Calculated properties

SnNbS₂ in No. 194, neutral vacant Nb site, 32-atom cell
functional: DFT (PBE)
density of states within about 0.4 eV of the Fermi level: 0.458 states/eV per atom